First-principles data

When CH3Br on N-terminated ε-TaN(10-11) is calculated with r2SCAN+rVV10//rev-vdW-DF2 (remark: the same calculation in rev-vdW-DF2 missed its lab check on binding energies), the ΔG of adsorption at 200 °C and a pressure of 10 Pa, harmonic adsorbate model is -0.28 eV, the ΔG of adsorption at 300 °C and a pressure of 10 Pa, harmonic adsorbate model is -0.06 eV and the ΔG of adsorption at 400 °C and a pressure of 10 Pa, harmonic adsorbate model is 0.15 eV.
We ran CCSD(T)//ωB97X-D3(BJ) on dissociative ionization of gas-phase MoO2Cl by electron impact to give MoO2⁺ + Cl + 2e⁻ (remark: not checked against measurements; some of this molecule's thresholds have a large triples correction) and found that its thermochemical threshold at 0 K is 13.06 eV.
We ran HSE06 on r2SCAN geometries on a Zn atom (bonded to 4 O; 3.36 Å from the defect) at an O vacancy holding two H (charge +2; as one H on metal and a hydroxyl; the missing O was bonded to 2 In and 1 Zn; nearest metals In at 2.1 Å, Zn at 2.1 Å, In at 2.2 Å, Ga at 2.9 Å and Zn at 3.4 Å) in a-InGaZnO4 (cooling rate 3 K/ps) (remark: such values missed their lab check; a learned potential made the glass) and found that its electric quadrupole interaction constant C_Q(⁶⁷Zn) is -28.6 MHz.
We ran rev-vdW-DF2 on an ordered monolayer of the thiol C11H24OS (R-SH → RS* + H*, R = 11-hydroxyundecyl, H* on a surface anion) on bare (001) surface of the monoclinic polymorph of HfO2 (areal density 2.53 nm⁻², 2-molecule supercell) (remark: includes a rearrangement of the surface) and found that its number of gauche defects in the tails is 0 per cell, its mean count of surface attachment bonds is 1.5 per molecule and its avg. bond length, adsorbate S to substrate Hf is 2.68 Å.
We ran r2SCAN on r2SCAN+rVV10 geometries on the reaction Si-O + HF → Si-F + H-O of one molecule with one Si-O bond in amorphous MgSiO3 (at one 1.64 Å bond picked for a low transition state, with the attacked Si bonded to 4 O, and the leaving O to 1 Si and 2 Mg at angles of 125° and 141° to the bond) (remark: the same calculation in r2SCAN+rVV10 missed its lab check on reaction energies; a learned potential made the glass; other bonds change too; the search is unsure in glasses with a metal; the molecule splits at another bond first) and found that its E(product) − E(empty glass) − E(free molecule) is -0.94 eV.
We ran RPBE//rev-vdW-DF2 on CH3C(O)CHC(CH2)O(a) → CH2C(O)CHC(CH2)O(a) + H(a) on the Ru(10-11) facet and found that its activation energy from the adsorbed reactant is 0.44 eV.
When the first transition state in the aqueous cleavage of the Ge-Si bond of GeH(SiH3)2-SiH3 (a cluster model of SiGe) by F⁻ (3 further explicit waters, etchant at 1 mol/L, direct path with no adduct; at this point: Ge-F forms, Ge-O forms and Ge-Si breaks) is calculated with B3LYP-D4/C-PCM, the length of the Ge–Si bond to the leaving group is 3.868 Å and the imaginary frequency magnitude is 58 cm^-1.
When monoclinic (P21/c) Hf0.5Zr0.5O2 with Al on 6.25% of the cation sites and Ta on 6.25% of the cation sites (stress-free, one quasi-random Hf14Zr14Al2Ta2O64 cell) is calculated with r2SCAN+rVV10 (remark: not checked against measurements), the orientationally averaged ε∞ is 4.71.
When gaseous InCl(PH3)⁺ (doublet, cation of: chloro(phosphine)indium) is calculated with ωB97X-D3(BJ), the In Hirshfeld charge is 0.68 e, the Cl Hirshfeld charge is -0.16 e, the phosphine ligand charge (Hirshfeld) is 0.48 e, the unpaired spin population on indium from Hirshfeld analysis is 0.68, the unpaired spin population on chlorine from Hirshfeld analysis is 0.16 and the net spin on coordinated PH₃ by Hirshfeld partitioning is 0.17.
We ran B2GP-PLYP-D3(BJ)//ωB97X-D3(BJ) on the gas-phase dissociative electron attachment e⁻ + Si(OH)(OEt)2 → Si(OEt)2⁻ + OH (remark: not checked against measurements) and found that its thermochemical threshold at 0 K is 3.65 eV.
When an ordered monolayer of the thiol C11H22S (R-SH → RS* + H*, R = undec-10-enyl, H* on a surface anion) on bare (001) surface of the monoclinic polymorph of WO3 is calculated with BEEF-vdW on rev-vdW-DF2 geometries (remark: not checked against measurements; a small difference, which magnifies errors; at one density or more, protons moved, so the layer isn't quite the equation's product), the energy change per molecule added on taking the packing density from 1.84 to 3.69 per nm² (negative if energy is released) is -1.2 eV.
When an isolated slab of 8 cation layers cleaved from bulk α-Al2O3 (corundum, R-3c) along the (0001) plane (indexing cell: 4.8 × 4.8 × 13.0 Å, surface substitution: 3 O by 2 N, substitutions per face: 1 per 20 Å² cell) is calculated with PBEsol on r2SCAN+rVV10 geometries (remark: not checked against measurements; it may have no barrier to the lower form; only metastable), the specific surface energy (mean of both faces, relative to the crystal and free NH3 and H2O at 0 K) is 7.5 J/m^2, the energy relative to the bulk α (corundum, R-3c) phase and free NH3 and H2O at 0 K is 1147.2 meV per cation, the reaction energy ΔE of the bare slab with NH3, giving off H2O, per 3 O removed and 2 N incorporated (ΔE < 0 favourable) is 6.918 eV and the absolute electrostatic potential energy difference between the vacuum regions on either side of the slab is 1.17 eV.